HSE06 predicts that TaVP2O10 (space group P4mm) (remark: doubtful: it includes the strain energy of another functional's geometry) has a mixing energy relative to TaPO5 and VPO5 in the P4/nmm structure of 22.13 meV atom⁻¹.